Calculated properties

rhombohedral MgZnHf₂O₆ (space group No. 146) | DFT (r2SCAN) | me*: 0.44 m₀